Crystal  Space group  Case  Method  Result
L10 AuAg  -  (101) face, 14.4 Å thin film  PBEsol  calculated band gap Eg 0.00 eV
CaBiS2F  -  two-dimensional crystal  PBE  electron affinity χ 4.23 eV
dinickel boride (Ni2B)  I4/mcm  (101) face, 4.9 Å thin film  SevenNet-0 (machine-learned potential)  surface formation energy 2.02 J/m^2
gadolinium(III) chloride (GdCl3)  P6_3/m  (0001) face, 4.1 Å thin film  PBE  ionization potential 8.11 eV